Calculated properties

r2SCAN ΔSCF on HSE06 geometries gives a Hf atom (bonded to 1 H at 1.99 Å and 6 O at 2.09 to 2.20 Å; bonded to the added H; 1.4 Å into the amorphous HfO2 from the interface) at an O vacancy with added H (charge -1; 0.3 Å into the amorphous HfO2 from the interface) in a stack of bilayer of a-HfO2 on top of a-Al2O3 (remark: atoms' shifts narrowly missed their lab check; one small model of the interface; includes a wider rearrangement of the stack; the frozen core made Hf's shifts 21% too large in test molecules) a core-level Hf 4f binding-energy shift (relative to the same atom without the defect) of -0.45 eV.
HSE06 ΔSCF on r2SCAN geometries gives Hf on Zr's site next to Y on Zr's site in monoclinic ZrO2 in P21/c (charge -1, atom: Hf with 7 O at 2.06 to 2.23 Å, part of the defect) (remark: such values missed their lab check, which had only other elements; the frozen core may make Hf's shifts 10 to 20% too large) a core-level Hf 4f binding-energy shift (relative to Hf on Zr's site at charge 0) of -0.17 eV.
r2SCAN ΔSCF gives a Hf atom (bonded to 6 O at 2.02 to 2.21 Å and 1 H at 2.15 Å; bonded to the added H; 3.2 Å into the monoclinic HfO2(010) from the electrode's outer plane) at H on O's site (1.8 Å into the monoclinic HfO2(010) from the electrode's outer plane) in a stack of monoclinic HfO2(010) between Mo(110) electrodes with 5.6 more O per nm² (remark: atoms' shifts narrowly missed their lab check; one small model of the interface; a final state screened by an electron from the metal, up to 1 eV under the poorly screened one; the frozen core made Hf's shifts 21% too large in test molecules) a core-level Hf 4f binding-energy shift (relative to the same atom without the defect) of 0.10 eV.
LAK ΔSCF on r2SCAN geometries gives a Hf atom (bonded to 6 O at 2.06 to 2.25 Å and 1 H at 2.15 Å; bonded to the added H; 2.7 Å into the monoclinic HfO2(010) from the electrode's outer plane) at interstitial H (1.3 Å outside the electrode's outer plane) in a stack of sandwich of m-phase HfO2(010) between tungsten (110) slabs (oxygen content raised by 5.6 atoms per nm²) (remark: atoms' shifts narrowly missed their lab check; one small model of the interface; without the defect, a final state screened by an electron from the metal, up to 1 eV under the poorly screened one; a final state screened by an electron from the metal, up to 1 eV under the poorly screened one; the frozen core made Hf's shifts 21% too large in test molecules) a core-level Hf 4f binding-energy shift (relative to the same atom without the defect) of 0.21 eV.
PBEsol ΔSCF on HSE06 geometries predicts that a Hf atom (bonded to 6 O at 1.96 to 2.26 Å; 3.0 Å from the defect's centre; 3.0 Å into the amorphous HfO2 from the interface) at an O vacancy with added 2 H (charge +4; 1.8 Å into the amorphous HfO2 from the interface) in a stack of bilayer of a-HfO2 on top of a-InGaZn4O7 (remark: atoms' shifts narrowly missed their lab check; one small model of the interface; includes a wider rearrangement of the stack; the passivant doesn't stay bonded at the defect; the frozen core made Hf's shifts 21% too large in test molecules) has a core-level Hf 4f binding-energy shift (relative to the same atom without the defect) of 0.84 eV, an initial-state part of the Hf 4f shift (relative to the same atom without the defect) of 0.82 eV and a final-state (screening) part of the Hf 4f shift (relative to the same atom without the defect) of 0.02 eV.
PBEsol ΔSCF on HSE06 geometries predicts that a Hf atom (bonded to 6 O at 1.95 to 2.33 Å; 2.2 Å from the defect's centre; 1.1 Å into the monoclinic HfO2 from the interface) at an O vacancy (charge +1; spin moment 1 μB; 0.8 Å into the monoclinic HfO2 from the interface) in a stack of layer of (001)-oriented m-HfO2 with an amorphous SiO2 underlayer (remark: atoms' shifts narrowly missed their lab check; one small model of the interface; the mean of any spin-split line; includes a move of the unpaired electrons, which photoemission may not show; the frozen core made Hf's shifts 21% too large in test molecules) has a core-level Hf 4f binding-energy shift (relative to the same atom without the defect) of 0.20 eV.
LAK ΔSCF on r2SCAN geometries predicts that a Hf atom (bonded to 4 O at 1.97 to 2.08 Å, 1 Pt at 2.67 Å and 1 N at 2.74 Å; bonded to the added N; 2.5 Å into the monoclinic HfO2(010) from the electrode's outer plane) at interstitial N (1.2 Å outside the electrode's outer plane) in a stack of Pt(111)/monoclinic HfO2(010)/Pt(111) stack (remark: atoms' shifts narrowly missed their lab check; one small model of the interface; the frozen core made Hf's shifts 21% too large in test molecules) has a core-level Hf 4f binding-energy shift (relative to the same atom without the defect) of 0.33 eV.
PBEsol ΔSCF on HSE06 geometries gives a Hf atom (bonded to 6 O at 2.10 to 2.20 Å; 2.1 Å from the defect's centre; 3.6 Å into the orthorhombic Hf0.5Zr0.5O2 from the interface) at an O vacancy (charge 0; 4.5 Å into the orthorhombic Hf0.5Zr0.5O2 from the interface) in a stack of orthorhombic-phase (100) Hf0.5Zr0.5O2 on top of a-SiO2 (remark: atoms' shifts narrowly missed their lab check; one small model of the interface; the alloy is an ordered stand-in; the frozen core made Hf's shifts 21% too large in test molecules) a core-level Hf 4f binding-energy shift (relative to the mean line inside the orthorhombic Hf0.5Zr0.5O2 without the defect) of -0.16 eV, an initial-state part of the Hf 4f shift (relative to the mean line inside the orthorhombic Hf0.5Zr0.5O2 without the defect) of 0.24 eV and a final-state (screening) part of the Hf 4f shift (relative to the mean line inside the orthorhombic Hf0.5Zr0.5O2 without the defect) of -0.40 eV.
r2SCAN ΔSCF on HSE06 geometries predicts that a Hf atom (bonded to 8 O at 2.00 to 2.60 Å; 3.4 Å from the defect's centre; 3.0 Å into the amorphous HfO2 from the interface) at an O vacancy with added N (charge +5; 0.3 Å into the amorphous HfO2 from the interface) in a stack of bilayer of a-HfO2 on top of a-InGa3Zn2O8 (remark: atoms' shifts narrowly missed their lab check; one small model of the interface; includes a wider rearrangement of the stack; atoms move off their sites; the frozen core made Hf's shifts 21% too large in test molecules) has a core-level Hf 4f binding-energy shift (relative to the mean line inside the amorphous HfO2 without the defect) of 0.72 eV.
HSE06 ΔSCF on r2SCAN geometries predicts that Hf on Al's site next to N on O's site in rhombohedral LaAlO3 in R-3c (charge +2, atom: Hf with 5 O at 2.01 to 2.03 Å and 1 N at 2.13 Å, part of the defect) (remark: such values missed their lab check, which had only other elements; the frozen core may make Hf's shifts 10 to 20% too large) has a core-level Hf 4f binding-energy shift (relative to Hf on Al's site at charge +1) of 0.23 eV.
LAK ΔSCF on r2SCAN geometries gives a Hf atom (bonded to 4 O at 1.98 to 2.47 Å, 1 Al at 2.97 Å and 1 Ti at 3.19 Å; 3.4 Å from the defect's centre; 2.6 Å into the monoclinic HfO2(001) from the electrode's outer plane) at F on O's site (2.7 Å into the monoclinic HfO2(001) from the electrode's outer plane) in a stack of monoclinic HfO2(001) between Ti3AlC(001) electrodes (remark: atoms' shifts narrowly missed their lab check; one small model of the interface; atoms move off their sites; the stack's own moments are left out; without the defect, a final state screened by an electron from the metal, up to 1 eV under the poorly screened one; a final state screened by an electron from the metal, up to 1 eV under the poorly screened one; the frozen core made Hf's shifts 21% too large in test molecules) a core-level Hf 4f binding-energy shift (relative to the same atom without the defect) of -0.38 eV.
r2SCAN ΔSCF on HSE06 geometries gives a Hf atom (bonded to 6 O at 2.00 to 2.31 Å and 1 F at 2.66 Å; bonded to the added F; 3.1 Å into the amorphous HfO2 from the interface) at an O vacancy with added F (charge +1; 0.5 Å into the amorphous HfO2 from the interface) in a stack of Si(001) with an overlayer of HfO2 (remark: atoms' shifts narrowly missed their lab check; one small model of the interface; a final state kept from drawing electrons into an empty level; the frozen core made Hf's shifts 21% too large in test molecules) a core-level Hf 4f binding-energy shift (relative to the mean line inside the amorphous HfO2 without the defect) of 0.11 eV.
HSE06 ΔSCF gives a Hf atom (bonded to 1 H at 1.82 Å and 5 O at 1.95 to 2.69 Å; bonded to the added H; 2.6 Å into the amorphous Hf0.5Zr0.5O2 from the SiO2/Hf0.5Zr0.5O2 interface nearest the channel's lower face) at interstitial H (charge -1; 1.6 Å into the amorphous Hf0.5Zr0.5O2 from the SiO2/Hf0.5Zr0.5O2 interface nearest the channel's lower face) in a stack of Hf0.5Zr0.5O2/SiO2/Si(001) (remark: atoms' shifts narrowly missed their lab check; one small model of the interface; includes a wider rearrangement of the stack; without the defect, a final state kept from drawing electrons into an empty level; a final state kept from drawing electrons into an empty level; the frozen core made Hf's shifts 21% too large in test molecules) a core-level Hf 4f binding-energy shift (relative to the same atom without the defect) of -0.70 eV.
r2SCAN ΔSCF on HSE06+D3(BJ) geometries gives a Hf atom (bonded to 7 O at 2.05 to 2.54 Å and 1 F at 2.08 Å; bonded to the added F; 3.0 Å into the amorphous HfO2 from the interface) at an O dangling bond (backed by two Hf) with F in place of the O (charge 0; 1.4 Å into the amorphous HfO2 from the interface) in a stack of a-HfO2/1L-WSe2 heterostructure (remark: atoms' shifts narrowly missed their lab check; one small model of the interface; the frozen core made Hf's shifts 21% too large in test molecules) a core-level Hf 4f binding-energy shift (relative to the same atom without the defect) of 0.24 eV.
PBEsol ΔSCF on r2SCAN geometries predicts that a Hf atom (bonded to 5 O at 1.99 to 2.25 Å and 1 Cl at 2.52 Å; bonded to the added Cl; 3.5 Å into the monoclinic HfO2(001) from the electrode's outer plane) at Cl on O's site (2.2 Å into the monoclinic HfO2(001) from the electrode's outer plane) in a stack of TaN(001)/m-HfO2(001)/TaN(001) stack (remark: atoms' shifts narrowly missed their lab check; one small model of the interface; the stack has a lower, rebuilt form; without the defect, a final state screened by an electron from the metal, up to 1 eV under the poorly screened one; a final state screened by an electron from the metal, up to 1 eV under the poorly screened one; the frozen core made Hf's shifts 21% too large in test molecules) has a core-level Hf 4f binding-energy shift (relative to the same atom without the defect) of -0.04 eV, an initial-state part of the Hf 4f shift (relative to the same atom without the defect) of 0.16 eV and a final-state (screening) part of the Hf 4f shift (relative to the same atom without the defect) of -0.20 eV.
r2SCAN ΔSCF gives a Zr–La defect pair (Zr_Hf–La_Hf) in monoclinic HfO2 in P2_1/c (charge -1, atom: Hf with 7 O at 2.04 to 2.25 Å, 3.4 Å from the defect) (remark: such values missed their lab check, which had only other elements; the frozen core may make Hf's shifts 10 to 20% too large) a core-level Hf 4f binding-energy shift (relative to the perfect crystal) of -0.35 eV, an initial-state part of the Hf 4f shift (relative to the perfect crystal) of -0.33 eV and a final-state (screening) part of the Hf 4f shift (relative to the perfect crystal) of -0.02 eV.
r2SCAN ΔSCF on HSE06+D3(BJ) geometries gives a Hf atom (bonded to 7 O at 2.01 to 2.39 Å; 2.9 Å from the defect's centre; 2.5 Å into the amorphous HfO2 from the interface) at interstitial H (charge +1; 0.5 Å into the amorphous HfO2 from the interface) in a stack of a-HfO2/1L-WS2 heterostructure (remark: atoms' shifts narrowly missed their lab check; one small model of the interface; the frozen core made Hf's shifts 21% too large in test molecules) a core-level Hf 4f binding-energy shift (relative to the same atom without the defect) of 0.62 eV.
PBEsol ΔSCF on HSE06 geometries predicts that a Hf atom (bonded to 5 O at 1.96 to 2.18 Å; 0.7 Å into the amorphous SiO2 from the SiO2/HfO2 interface nearest the channel's upper face) in a stack of HfO2/SiO2/Si(001) (remark: atoms' shifts narrowly missed their lab check; one small model of the interface; a final state kept from drawing electrons into an empty level; the frozen core made Hf's shifts 21% too large in test molecules; includes this model's interface dipole) has a core-level Hf 4f binding-energy shift (relative to the mean line inside the amorphous HfO2) of 0.65 eV, an initial-state part of the Hf 4f shift (relative to the mean line inside the amorphous HfO2) of 0.38 eV and a final-state (screening) part of the Hf 4f shift (relative to the mean line inside the amorphous HfO2) of 0.27 eV.
PBEsol ΔSCF on r2SCAN geometries gives Ga on Al's site next to Hf on Al's site in α-Al2O3 in R-3c (charge -1, atom: Hf with 6 O at 2.03 to 2.17 Å and 1 Ga at 2.52 Å, part of the defect) (remark: such values missed their lab check, which had only other elements; the frozen core may make Hf's shifts 10 to 20% too large) a core-level Hf 4f binding-energy shift (relative to Hf on Al's site at charge +1) of -2.69 eV.
r2SCAN ΔSCF predicts that a vacancy–Hf defect pair (V_La–Hf_La) in hexagonal La2O3 in P-3m1 (charge -2, on the O site with 4 La at 2.37 to 2.45 Å, atom: Hf with 6 O at 2.05 to 2.26 Å, part of the defect) (remark: such values missed their lab check, which had only other elements; the frozen core may make Hf's shifts 10 to 20% too large) has a core-level Hf 4f binding-energy shift (relative to Hf on La's site at charge +1) of -0.44 eV, an initial-state part of the Hf 4f shift (relative to Hf on La's site at charge +1) of -0.45 eV and a final-state (screening) part of the Hf 4f shift (relative to Hf on La's site at charge +1) of 0.01 eV.
r2SCAN ΔSCF predicts that a Hf atom (bonded to 5 O at 2.05 to 2.22 Å; 2.1 Å from the defect's centre; 2.8 Å into the monoclinic HfO2(001) from the electrode's outer plane) at an O vacancy (4.5 Å into the monoclinic HfO2(001) from the electrode's outer plane) in a stack of monoclinic HfO2(001) sandwiched between TiN(111) electrodes (remark: atoms' shifts narrowly missed their lab check; one small model of the interface; without the defect, a final state screened by an electron from the metal, up to 1 eV under the poorly screened one; a final state screened by an electron from the metal, up to 1 eV under the poorly screened one; the frozen core made Hf's shifts 21% too large in test molecules) has a core-level Hf 4f binding-energy shift (relative to the same atom without the defect) of -0.41 eV.
r2SCAN ΔSCF on HSE06 geometries gives a Hf atom (bonded to 5 O at 1.99 to 2.18 Å and 1 Zn at 3.06 Å; 2.0 Å from the defect's centre; at the interface) at an O vacancy (charge 0; 0.1 Å into the amorphous HfO2 from the interface) in a stack of amorphous HfO2 on amorphous In3GaZn2O8 (remark: atoms' shifts narrowly missed their lab check; one small model of the interface; the frozen core made Hf's shifts 21% too large in test molecules) a core-level Hf 4f binding-energy shift (relative to the same atom without the defect) of -0.21 eV.